Computed values

| Crystal | Symmetry | Case | Method | Remark | Result |
|---|---|---|---|---|---|
| ZnCdSi2O6 | No. 156 | - | OFR2 | doubtful: the gap is so narrow that the bands may be inverted | direction-averaged hole mass mh (harmonic mean) 0.747 mₑ |
| Li4HfS4 (lithium hafnium sulfide) | No. 121 | - | r2SCAN | - | lowest zone-centre optic mode frequency (negative when imaginary) 119.7 cm^-1 |
| GaIn2P2As | No. 8 | - | r2SCAN | - | calculated lowest direct bandgap 0.840 eV |
| AlGa4P2As3 | No. 44 | biaxially strained by +1.2% in the (010) plane | r2SCAN | - | lowest photon energy hν with α ≥ 10 μm⁻¹ 2.440 eV; reflectance at 589 nm 33.83 %; optical constant n at 589 nm 3.771; optical constant n at 193 nm 1.377; 193 nm extinction coefficient 2.804 |